Computed values

Compound; Theory; Remark; Result
amorphous Si59Zn32Ge9 oxide; r²SCAN with HSE06's shift; a learned potential made the glass; "calculated Tauc gap 4.53 eV; refractive index at 633 nm 1.582"
amorphous Zn39Hf27In22Zr12 oxide; r²SCAN with HSE06's shift; a learned potential made the glass; refractive index at 633 nm 2.078
a-Mg-Al-B-Si-O (cation ratio Mg:Al:B:Si = 44:34:14:8); r²SCAN with HSE06's shift; a learned potential made the glass; "calculated Tauc gap 5.32 eV; refractive index at 633 nm 1.633"
amorphous Si0.56B0.44OxNy (N/(N+O) = 0.11); r²SCAN+rVV10; a learned potential made the glass; "density 2.125 g/cm³; Young's modulus 58.5 GPa; mean coordination of the cations 3.52; mean bond length 1.542 Å; formation energy -2.55 eV/atom"
amorphous Ge24In19S6Te51; r²SCAN with HSE06's shift; a learned potential made the glass; refractive index at 1550 nm 4.142
amorphous Al0.93Si0.07OxNy (N/(N+O) = 0.28); r2SCAN; a learned potential made the glass; static dielectric constant 8.46
amorphous Sb27Ge18Sn14Te41; r²SCAN with HSE06's shift; "a learned potential made the glass; this method failed a lab check: Tauc gap, between like materials"; calculated Tauc gap 0.328 eV
amorphous Ga89Sn11 oxide; r²SCAN+rVV10; a learned potential made the glass; "density 5.476 g/cm³; Young's modulus 120 GPa; mean coordination of the cations 4.79; mean bond length 1.916 Å; formation energy -1.98 eV/atom"
amorphous Si0.53Na0.25La0.12Ca0.1O1.465; r2SCAN; a learned potential made the glass; static dielectric constant 7.96
amorphous Ge10Sb24Se66; r²SCAN+rVV10; a learned potential made the glass; "density 4.830 g/cm³; Young's modulus 18.3 GPa; mean coordination 2.54; mean bond length 2.540 Å; formation energy -0.171 eV/atom"
amorphous Al39Hf33Ti28 oxide; r2SCAN; a learned potential made the glass; static dielectric constant 16.8
amorphous Si55P30Zr15 oxide; r²SCAN+rVV10; a learned potential made the glass; "density 2.667 g/cm³; Young's modulus 70.6 GPa; mean coordination of the cations 4.27; mean bond length 1.687 Å; formation energy -2.85 eV/atom"
amorphous Zr0.52Sr0.33Si0.15O1.67; r²SCAN with HSE06's shift; a learned potential made the glass; "calculated Tauc gap 5.50 eV; refractive index at 633 nm 1.904"
amorphous Al0.83Ti0.17O1.585; r2SCAN; a learned potential made the glass; static dielectric constant 11.0
amorphous Si0.7Ba0.3O1.7; r²SCAN+rVV10; a learned potential made the glass; "density 3.481 g/cm³; Young's modulus 53.8 GPa; mean coordination of the cations 5.04; mean bond length 2.157 Å; formation energy -3.11 eV/atom"
amorphous Sb17Se74Te9; r²SCAN+rVV10; a learned potential made the glass; "density 4.848 g/cm³; Young's modulus 16.7 GPa; mean bond length 2.545 Å; formation energy -0.00902 eV/atom"
amorphous As47Ga21S22Se10; r²SCAN with HSE06's shift; "a learned potential made the glass; this method failed a lab check: Tauc gap, between like materials"; calculated Tauc gap 1.07 eV
amorphous Y0.56Zr0.39Nb0.05O1.745; r2SCAN; a learned potential made the glass; static dielectric constant 21.2
amorphous Zn0.68Ga0.2In0.12O1.16; r²SCAN with HSE06's shift; a learned potential made the glass; refractive index at 633 nm 2.026
amorphous Si51Al38B11 oxynitride with 41% N; r²SCAN with HSE06's shift; a learned potential made the glass; "calculated Tauc gap 5.13 eV; refractive index at 633 nm 1.755"
amorphous Hf0.62Sr0.38OxNy (N/(N+O) = 0.21); r2SCAN; a learned potential made the glass; static dielectric constant 16.7
amorphous Zr0.53Hf0.27Y0.2O1.9; r2SCAN; a learned potential made the glass; static dielectric constant 22.8
amorphous Ge40Si7Te39.2Se13.8; a learned potential; -; "density 4.935 g/cm³; number density 32.32 atoms/nm³; mean coordination 3.005"
amorphous Ta0.76Zn0.24O2.14; r2SCAN; a learned potential made the glass; static dielectric constant 19.9
amorphous Zr0.53Al0.47O1.765; r²SCAN with HSE06's shift; a learned potential made the glass; "calculated Tauc gap 5.28 eV; refractive index at 633 nm 1.994"
amorphous Sn0.78Ge0.22O2; r2SCAN; a learned potential made the glass; static dielectric constant 13.8
amorphous Ge27In15Te58; r²SCAN with HSE06's shift; "a learned potential made the glass; this method failed a lab check: Tauc gap, between like materials"; calculated Tauc gap 0.477 eV
amorphous Ag5Ge15Se56Si24; r2SCAN; a learned potential made the glass; static dielectric constant 11.2
amorphous Al46La36Hf18 oxide; r2SCAN; a learned potential made the glass; static dielectric constant 15.6
amorphous Zr90Sr10 oxide; r²SCAN with HSE06's shift; a learned potential made the glass; "calculated Tauc gap 5.21 eV; refractive index at 633 nm 2.138"
amorphous Al53Zr47 oxide; r2SCAN; a learned potential made the glass; static dielectric constant 17.2
amorphous Ge16S61Se23; r2SCAN; a learned potential made the glass; static dielectric constant 5.85